DFT results

r²SCAN predicts that Sc2MnPd in P4/mmm has an EFG tensor eigenvalue Vzz for Sc of 0.50 ×10²¹ V/m², an EFG asymmetry parameter η at the Sc site of 0.00, a modulus of the scandium nuclear quadrupole coupling e²Qq/h of 2.65 MHz, a position of the highest-frequency peak in the scandium NQR spectrum of 0.568 MHz, an EFG tensor eigenvalue Vzz for Mn of 2.39 ×10²¹ V/m² and an EFG asymmetry parameter η at the Mn site of 0.00.
r²SCAN predicts that SrAgAl in Pnma has an EFG tensor eigenvalue Vzz for Sr of 3.96 ×10²¹ V/m², an EFG asymmetry parameter η at the Sr site of 0.05, a modulus of the strontium nuclear quadrupole coupling e²Qq/h of 29.2 MHz, a position of the highest-frequency peak in the strontium NQR spectrum of 4.87 MHz, an EFG tensor eigenvalue Vzz for Ag of 10.9 ×10²¹ V/m² and an EFG asymmetry parameter η at the Ag site of 0.19.
r²SCAN predicts that SrRh2Cu4 in I4/mmm, tetragonal has an EFG tensor eigenvalue Vzz for Sr of 0.51 ×10²¹ V/m², an EFG asymmetry parameter η at the Sr site of 0.00, a modulus of the strontium nuclear quadrupole coupling e²Qq/h of 3.74 MHz, a position of the highest-frequency peak in the strontium NQR spectrum of 0.623 MHz, an EFG tensor eigenvalue Vzz for Rh of 4.71 ×10²¹ V/m² and an EFG asymmetry parameter η at the Rh site of 0.00.
r²SCAN predicts that Li3Cu3Ta2S8 in I222, orthorhombic has an EFG tensor eigenvalue Vzz for Ta of 10.2 ×10²¹ V/m², an EFG asymmetry parameter η at the Ta site of 0.84, a modulus of the tantalum nuclear quadrupole coupling e²Qq/h of 782 MHz and a position of the highest-frequency peak in the tantalum NQR spectrum of 155 MHz.
r2SCAN+rVV10 predicts that Ni2Al2Se5 in P-3m1, trigonal has an EFG tensor eigenvalue Vzz for Ni of 1.46 ×10²¹ V/m², an EFG asymmetry parameter η at the Ni site of 0.00, a modulus of the nickel nuclear quadrupole coupling e²Qq/h of 5.70 MHz, a position of the highest-frequency peak in the nickel NQR spectrum of 2.85 MHz, an EFG tensor eigenvalue Vzz for Al of -2.32 ×10²¹ V/m² and an EFG asymmetry parameter η at the Al site of 0.00.
r²SCAN predicts that KZnGaF6 in Imma, orthorhombic has an EFG tensor eigenvalue Vzz for K of -0.51 ×10²¹ V/m², an EFG asymmetry parameter η at the K site of 0.43, a modulus of the potassium nuclear quadrupole coupling e²Qq/h of 0.749 MHz, a position of the highest-frequency peak in the potassium NQR spectrum of 0.386 MHz, an EFG tensor eigenvalue Vzz for Zn of -4.27 ×10²¹ V/m² and an EFG asymmetry parameter η at the Zn site of 0.53.
r²SCAN gives RhIrPd2 in R3m an EFG tensor eigenvalue Vzz for Rh of 1.15 ×10²¹ V/m² and an EFG asymmetry parameter η at the Rh site of 0.00.
r²SCAN predicts that YMg3Zn8 in P3m1, trigonal has an EFG tensor eigenvalue Vzz for Y of -2.13 ×10²¹ V/m² and an EFG asymmetry parameter η at the Y site of 0.00.